Cl6LiOs (#148); PBEsol; formation energy from the elements: -0.80 eV/atom
In4NSb3 (#121); r2SCAN; formation energy from the elements: -0.09 eV/atom